Simulation summary

Ba2RuCoO6 (Fm-3m)
functional: SevenNet-0 (machine-learned potential)
bulk modulus: 103 GPa

Al5AgCo4 (P4/mmm, #123)
functional: PET-OMat-S (machine-learned potential)
bulk modulus: 144 GPa

Re4YBaP4 (P4/mmm, #123), 3 GPa
functional: r2SCAN
bulk modulus: 131 GPa

MgRuAl (Amm2)
functional: PBEsol
bulk modulus: 129 GPa